DFT results

r2SCAN gives an O atom (bonded to 2 In, 1 Ga and 1 Zn; 2.52 Å from the defect) at an O vacancy (charge 0; the missing O was bonded to 1 In, 2 Ga and 1 Zn; nearest metals Ga at 1.8 Å, In at 1.8 Å, Zn at 2.5 Å, Ga at 2.5 Å and Ga at 3.5 Å) in a-InGaZnO (In:Ga:Zn = 3:2:1) (remark: not checked against measurements; a learned potential made the glass; with the core hole its sign may differ) an initial-state O 1s core-level binding energy shift relative to the O average in the defect-free film of 0.47 eV and a defect-induced initial-state shift in the O 1s binding energy of the same atom of 0.31 eV.

r2SCAN predicts that an O atom (neighbours Ga at 1.88 Å (which has 5 O), Zn at 1.91 Å (4 O), Zn at 1.98 Å (5 O), Zn at 2.34 Å (5 O)) in amorphous GaZnO_x (Ga/Zn = 1/1) (pristine structure from quench run 4) (remark: not checked against measurements; a learned potential made the glass) has an initial-state O 1s core-level binding energy shift relative to the O average in the defect-free film of -0.19 eV.

r2SCAN predicts that an O atom (neighbours In at 2.03 Å (which has 6 O), In at 2.09 Å (5 O), In at 2.16 Å (6 O)) in amorphous InGaO_x (In/Ga = 3/1) (pristine structure from quench run 7) (remark: not checked against measurements; a learned potential made the glass) has an initial-state O 1s core-level binding energy shift relative to the O average in the defect-free film of 0.02 eV.

r2SCAN gives an O atom (bonded to 3 In; 3.44 Å from the defect) at an O vacancy (charge 0; the missing O was bonded to 3 In and 1 Zn; nearest metals In at 1.7 Å, In at 2.2 Å, Zn at 2.3 Å, In at 2.7 Å and Zn at 3.4 Å) in amorphous InZnO_x (In/Zn = 2/1) (remark: not checked against measurements; a learned potential made the glass; it may ionize in a larger cell; with the core hole its sign may differ) an initial-state O 1s core-level binding energy shift relative to the O average in the defect-free film of -0.41 eV and a defect-induced initial-state shift in the O 1s binding energy of the same atom of -0.18 eV.

r2SCAN gives an O atom (bonded to 3 Ga; 2.74 Å from the defect) at an O vacancy holding two H (charge 0; as two H on metals; the missing O was bonded to 1 In, 1 Ga and 1 Zn; nearest metals Ga at 1.7 Å, Zn at 2.1 Å, In at 2.3 Å, Ga at 3.3 Å and Ga at 3.7 Å) in a-InGaZnO (In:Ga:Zn = 1:4:1) (remark: not checked against measurements; a learned potential made the glass; with the core hole its sign may differ) an initial-state O 1s core-level binding energy shift relative to the O average in the defect-free film of 0.10 eV and a defect-induced initial-state shift in the O 1s binding energy of the same atom of 0.11 eV.

r2SCAN predicts that an O atom (bonded to 4 In; 2.88 Å from the defect) at an O vacancy (charge +2; the missing O was bonded to 3 In; nearest metals In at 2.1 Å, In at 2.2 Å, In at 2.4 Å, In at 2.8 Å and In at 3.3 Å) in a-In$_{2}$O$_{3}$ (remark: not checked against measurements; a learned potential made the glass; without the cell's charged background, about 0.2 eV higher per unit of positive charge; with the core hole its sign may differ) has an initial-state O 1s core-level binding energy shift relative to the O average in the defect-free film of 0.45 eV and a defect-induced initial-state shift in the O 1s binding energy of the same atom of 0.17 eV.

r2SCAN predicts that an O atom (bonded to 2 Ga and 1 Zn; 2.91 Å from the defect) (the lower in shift of 2 such) at an O vacancy with two H 3.4 and 5.8 Å away (charge +2; as one H on metal and a hydroxyl; the missing O was bonded to 2 Ga and 1 Zn; the metals nearest to the vacant site are Ga at 1.7 Å, Ga at 2.0 Å, Zn at 2.2 Å, Ga at 3.3 Å and Zn at 3.4 Å) in amorphous GaZnO_x (Ga/Zn = 2/1) (remark: not checked against measurements; a learned potential made the glass; includes a lasting rearrangement of the glass; without the cell's charged background, about 0.2 eV higher per unit of positive charge; with the core hole its sign may differ) has an initial-state O 1s core-level binding energy shift relative to the O average in the defect-free film of -0.09 eV and a defect-induced initial-state shift in the O 1s binding energy of the same atom of 0.06 eV.

r2SCAN gives an O atom (bonded to 2 In and 1 Ga; 3.89 Å from the defect) at interstitial H (charge -1; as H on metal; nearest metals Ga at 1.8 Å, In at 2.0 Å, In at 2.7 Å, Ga at 3.2 Å and In at 3.4 Å) in amorphous In-Ga oxide (In:Ga = 1:2) (remark: not checked against measurements; a learned potential made the glass; usually not the lowest form at this charge; without the cell's charged background, about 0.2 eV higher per unit of positive charge; with the core hole its sign may differ) an initial-state O 1s core-level binding energy shift relative to the O average in the defect-free film of -0.34 eV and a defect-induced initial-state shift in the O 1s binding energy of the same atom of -0.01 eV.

r2SCAN gives an O atom (bonded to 1 Ga and 2 Zn; 2.51 Å from the defect) at interstitial H (charge -1; as a hydroxyl; nearest metals Zn at 2.5 Å, Zn at 2.6 Å, Ga at 2.7 Å, Zn at 2.7 Å and Ga at 2.7 Å) in amorphous GaZnO_x (Ga/Zn = 1/2) (remark: not checked against measurements; a learned potential made the glass; metals trap two of the electrons, and in HSE06 such forms are almost never as stable as charge +1; includes a lasting rearrangement of the glass; without the cell's charged background, about 0.2 eV higher per unit of positive charge; with the core hole its sign may differ) an initial-state O 1s core-level binding energy shift relative to the O average in the defect-free film of -0.36 eV and a defect-induced initial-state shift in the O 1s binding energy of the same atom of -0.23 eV.

r2SCAN gives an O atom (bonded to 3 Ga; 3.41 Å from the defect) at an O vacancy (charge +2; the missing O was bonded to 3 Ga; nearest metals Ga at 1.5 Å, Ga at 2.0 Å, Ga at 2.8 Å, Ga at 3.0 Å and Ga at 3.4 Å) in amorphous GaZnO_x (Ga/Zn = 5/1) (remark: not checked against measurements; a learned potential made the glass; without the cell's charged background, about 0.2 eV higher per unit of positive charge; with the core hole its sign may differ) an initial-state O 1s core-level binding energy shift relative to the O average in the defect-free film of -0.19 eV and a defect-induced initial-state shift in the O 1s binding energy of the same atom of 0.01 eV.

r2SCAN gives an O atom (neighbours Ga at 1.82 Å (which has 4 O), Zn at 1.99 Å (4 O), In at 2.10 Å (5 O); 2.57 Å from the defect) at an O vacancy (charge +2; the missing O was bonded to 2 In and 1 Ga; nearest metals In at 1.4 Å, In at 2.5 Å, Zn at 2.9 Å, Ga at 3.0 Å and Zn at 3.3 Å) in a-InGaZnO (In:Ga:Zn = 5:1:3) (remark: not checked against measurements; a learned potential made the glass; includes a lasting rearrangement of the glass; without the cell's charged background, about 0.2 eV higher per unit of positive charge; with the core hole its sign may differ) an initial-state O 1s core-level binding energy shift relative to the O average in the defect-free film of 0.07 eV and a defect-induced initial-state shift in the O 1s binding energy of the same atom of 0.57 eV.

r2SCAN predicts that an O atom (bonded to 2 In and 2 Zn; 2.75 Å from the defect) at interstitial H (charge -1; as H on metal; nearest metals Zn at 1.8 Å, In at 1.9 Å, In at 2.9 Å, In at 3.3 Å and In at 3.4 Å) in a-InGaZnO (In:Ga:Zn = 10:1:1) (remark: not checked against measurements; a learned potential made the glass; the structure isn't a minimum in HSE06; usually not the lowest form at this charge; without the cell's charged background, about 0.2 eV higher per unit of positive charge; with the core hole its sign may differ) has an initial-state O 1s core-level binding energy shift relative to the O average in the defect-free film of -0.04 eV and a defect-induced initial-state shift in the O 1s binding energy of the same atom of 0.04 eV.

r2SCAN predicts that an O atom (bonded to 2 In and 1 Ga; 3.42 Å from the defect) at an O vacancy with one H 3.7 Å away (charge -1; as H on metal; the missing O was bonded to 1 In and 2 Zn; the metals nearest to the vacant site are In at 1.7 Å, Zn at 1.8 Å, Zn at 1.9 Å, Zn at 2.5 Å and Zn at 3.2 Å) in low-density non-crystalline InGaZnO$_{4}$ (mass density 5.24 g/cm³) (remark: not checked against measurements; a learned potential made the glass; metals trap two of the electrons, and in HSE06 such forms are almost never as stable as charge +1; without the cell's charged background, about 0.2 eV higher per unit of positive charge; with the core hole its sign may differ) has an initial-state O 1s core-level binding energy shift relative to the O average in the defect-free film of -0.47 eV and a defect-induced initial-state shift in the O 1s binding energy of the same atom of -0.32 eV.

r2SCAN gives an O atom (bonded to 3 In and 1 Ga; 3.89 Å from the defect) at an O vacancy (charge 0; the missing O was bonded to 2 In and 1 Ga; nearest metals In at 1.7 Å, Ga at 1.9 Å, In at 2.4 Å, In at 3.4 Å and In at 3.4 Å) in amorphous InGaO_x (In/Ga = 2/1) (remark: not checked against measurements; a learned potential made the glass; it may ionize in a larger cell; with the core hole its sign may differ) an initial-state O 1s core-level binding energy shift relative to the O average in the defect-free film of 0.44 eV and a defect-induced initial-state shift in the O 1s binding energy of the same atom of -0.04 eV.

r2SCAN predicts that an O atom (bonded to 2 In and 2 Zn; 2.51 Å from the defect) at interstitial H (charge +1; as a hydroxyl; nearest metals Zn at 2.3 Å, Zn at 2.5 Å, In at 2.7 Å, In at 2.7 Å and In at 2.7 Å) in amorphous InZnO_x (In/Zn = 1/2) (remark: not checked against measurements; a learned potential made the glass; without the cell's charged background, about 0.2 eV higher per unit of positive charge; with the core hole its sign may differ) has an initial-state O 1s core-level binding energy shift relative to the O average in the defect-free film of 0.02 eV and a defect-induced initial-state shift in the O 1s binding energy of the same atom of 0.19 eV.

r2SCAN gives an O atom (bonded to 3 Ga; 3.14 Å from the defect) at interstitial H (charge +1; as a hydroxyl; nearest metals Ga at 2.4 Å, Ga at 2.5 Å, Ga at 3.0 Å, Ga at 3.1 Å and Ga at 3.2 Å) in amorphous Ga2O3 (remark: not checked against measurements; a learned potential made the glass; without the cell's charged background, about 0.2 eV higher per unit of positive charge; with the core hole its sign may differ) an initial-state O 1s core-level binding energy shift relative to the O average in the defect-free film of 0.90 eV and a defect-induced initial-state shift in the O 1s binding energy of the same atom of 0.29 eV.

r2SCAN predicts that an O atom (bonded to 1 In and 3 Zn; 3.60 Å from the defect) at interstitial H (charge -1; as H on metal; nearest metals Zn at 1.7 Å, Zn at 1.7 Å, Zn at 2.6 Å, In at 2.6 Å and In at 3.3 Å) in amorphous InZnO_x (In/Zn = 1/5) (remark: not checked against measurements; a learned potential made the glass; usually not the lowest form at this charge; without the cell's charged background, about 0.2 eV higher per unit of positive charge; with the core hole its sign may differ) has an initial-state O 1s core-level binding energy shift relative to the O average in the defect-free film of 0.36 eV and a defect-induced initial-state shift in the O 1s binding energy of the same atom of 0.34 eV.

r2SCAN gives an O atom (bonded to 1 In and 2 Ga; 3.77 Å from the defect) at interstitial H (charge -1; as a hydroxyl; nearest metals Ga at 2.2 Å, Ga at 2.4 Å, In at 2.7 Å, In at 3.0 Å and Ga at 3.2 Å) in amorphous InGaO_x (In/Ga = 1/5) (remark: not checked against measurements; a learned potential made the glass; metals trap two of the electrons, and in HSE06 such forms are almost never as stable as charge +1; includes a lasting rearrangement of the glass; without the cell's charged background, about 0.2 eV higher per unit of positive charge; with the core hole its sign may differ) an initial-state O 1s core-level binding energy shift relative to the O average in the defect-free film of -0.60 eV and a defect-induced initial-state shift in the O 1s binding energy of the same atom of -0.33 eV.

r2SCAN predicts that an O atom (bonded to 1 In and 2 Ga; 3.82 Å from the defect) at interstitial H (charge -1; as H on metal; nearest metals Ga at 1.9 Å, Ga at 2.0 Å, In at 2.0 Å, Zn at 2.6 Å and In at 3.3 Å) in a-InGaZnO (In:Ga:Zn = 2:3:1) (remark: not checked against measurements; a learned potential made the glass; usually not the lowest form at this charge; without the cell's charged background, about 0.2 eV higher per unit of positive charge; with the core hole its sign may differ) has an initial-state O 1s core-level binding energy shift relative to the O average in the defect-free film of 0.26 eV and a defect-induced initial-state shift in the O 1s binding energy of the same atom of -0.27 eV.

r2SCAN predicts that an O atom (bonded to 2 In and 2 Ga; 3.38 Å from the defect) at an O vacancy (charge 0; the missing O was bonded to 2 In and 1 Zn; nearest metals In at 1.9 Å, Zn at 2.3 Å, Zn at 2.6 Å, In at 2.7 Å and Zn at 3.2 Å) in a-InGaZnO (In:Ga:Zn = 2:1:2) (remark: not checked against measurements; a learned potential made the glass; it may ionize in a larger cell; with the core hole its sign may differ) has an initial-state O 1s core-level binding energy shift relative to the O average in the defect-free film of 0.54 eV and a defect-induced initial-state shift in the O 1s binding energy of the same atom of -0.25 eV.

r2SCAN gives an O atom (of a hydroxyl; neighbours Ga at 1.87 Å (which has 4 O), In at 2.17 Å (5 O); H at 0.996 Å; 1.0 Å from the defect) at an O vacancy holding two H (charge +2; as one H on metal and a hydroxyl; the missing O was bonded to 1 Ga and 3 Zn; nearest metals Zn at 1.9 Å, Zn at 2.0 Å, Zn at 2.3 Å, Ga at 3.1 Å and Zn at 3.4 Å) in a-InGaZnO (In:Ga:Zn = 2:1:3) (remark: not checked against measurements; a learned potential made the glass; without the cell's charged background, about 0.2 eV higher per unit of positive charge; with the core hole its sign may differ) an initial-state O 1s core-level binding energy shift relative to the O average in the defect-free film of 0.97 eV and a defect-induced initial-state shift in the O 1s binding energy of the same atom of 1.02 eV.

r2SCAN gives an O atom (bonded to 2 In and 2 Zn; 3.62 Å from the defect) at interstitial H (charge -1; as a hydroxyl; nearest metals Zn at 2.3 Å, Zn at 2.5 Å, In at 2.8 Å, Zn at 3.3 Å and In at 3.3 Å) in amorphous InZnO_x (In/Zn = 1/1) (remark: not checked against measurements; a learned potential made the glass; it may ionize in a larger cell; metals trap two of the electrons, and in HSE06 such forms are almost never as stable as charge +1; without the cell's charged background, about 0.2 eV higher per unit of positive charge; with the core hole its sign may differ) an initial-state O 1s core-level binding energy shift relative to the O average in the defect-free film of 0.26 eV and a defect-induced initial-state shift in the O 1s binding energy of the same atom of 0.15 eV.

r2SCAN gives an O atom (bonded to 2 In, 1 Ga and 1 Zn; to 2 In and 1 Zn without the defect; 3.88 Å from the defect) at an O vacancy holding two H (charge +2; as one H on metal and a hydroxyl; the missing O was bonded to 1 In, 1 Ga and 1 Zn; nearest metals Zn at 1.9 Å, Ga at 2.1 Å, In at 2.9 Å, Ga at 3.3 Å and Ga at 3.3 Å) in a-InGaZnO (In:Ga:Zn = 1:2:1) (remark: not checked against measurements; a learned potential made the glass; without the cell's charged background, about 0.2 eV higher per unit of positive charge; with the core hole its sign may differ) an initial-state O 1s core-level binding energy shift relative to the O average in the defect-free film of 0.40 eV and a defect-induced initial-state shift in the O 1s binding energy of the same atom of 1.25 eV.

r2SCAN gives an O atom (bonded to 3 In; 2.45 Å from the defect) at an O vacancy holding two H (charge +2; as one H on metal and a hydroxyl; the missing O was bonded to 2 In and 2 Ga; nearest metals Ga at 2.0 Å, In at 2.3 Å, Ga at 2.3 Å, In at 3.0 Å and In at 3.3 Å) in amorphous InGaO_x (In/Ga = 1/1) (remark: not checked against measurements; a learned potential made the glass; without the cell's charged background, about 0.2 eV higher per unit of positive charge; with the core hole its sign may differ) an initial-state O 1s core-level binding energy shift relative to the O average in the defect-free film of -0.98 eV and a defect-induced initial-state shift in the O 1s binding energy of the same atom of 0.22 eV.